Calculations on Cu3AsS4(010) on a hexagonal MoTe2(0001) substrate with r2SCAN+rVV10 with HSE06 band edges yield a valence band discontinuity ΔEv (positive if higher in Cu3AsS4) of 0.07 eV and a conduction band discontinuity ΔEc (positive if higher in Cu3AsS4) of -0.17 eV. Calculations on HfO2(001) (Pbca) on a BeS(110) substrate with r2SCAN+rVV10 with HSE06 band edges yield a valence band discontinuity ΔEv (positive if higher in HfO2) of -2.67 eV and a conduction band discontinuity ΔEc (positive if higher in HfO2) of -0.74 eV. Calculations on cubic CdS(110) on a Sc2Te3(001) substrate with r2SCAN+rVV10 with HSE06 band edges yield a valence band discontinuity ΔEv (positive if higher in CdS) of -1.93 eV and a conduction band discontinuity ΔEc (positive if higher in CdS) of -0.15 eV. Calculations on Ga2AsP(100) [zincblende (110)] on an AgAuF4(110) substrate with r2SCAN+rVV10 with HSE06 band edges yield a valence band discontinuity ΔEv (positive if higher in Ga2AsP) of 1.70 eV and a conduction band discontinuity ΔEc (positive if higher in Ga2AsP) of 1.16 eV.